Q: What does PBEsol ΔSCF on r²SCAN+rVV10 geometries give for a surface Hf atom (bonded to 3 O and 4 F, and to F of the adsorbate; 2.0 Å below the adsorbate-free surface's top heavy atom) beside reacted SF4 (split into F3S (with no bond to the surface) and F (on Hf)) on surface-fluorinated (-111)-oriented monoclinic HfO2 (fluorine areal density 18.3 nm⁻²) (coverage 0.76 per nm²) (remark: its lab check passed, but had no case like this; the surface is metastable, as it has a lower form; other products may be lower; less sure for a transition metal in a compound)?
A: The core-level Hf 4f7/2 binding-energy shift (relative to the substrate's own line) is 1.00 eV.

Task: estimate the r²SCAN-D4//ωB97X-D3(BJ) result for the reactant adduct in the vapor-phase ligand-exchange step SiH3F + BH3 → SiH4 + BH2F (singlet) (remark: not checked against measurements).
Answer: enthalpy at 298 K relative to the separated reactants -81.3 kJ/mol